Within AM05, MgGaTlSe₂Te₂ [C2, no. 5] (+4.5% [001]/[010] shear strain) is found to have a strain energy E_s of 3.283 meV atom⁻¹ and a σ_shear of 0.754 GPa.
Na2GeBr2Cl2 [Cmmm] (+1% uniaxial strain along [010]) was studied in PET-OMat-S (machine-learned potential), where its strain energy E_s equals 0.235 meV atom⁻¹ and its uniaxial tensile stress (negative in compression) equals 0.262 GPa.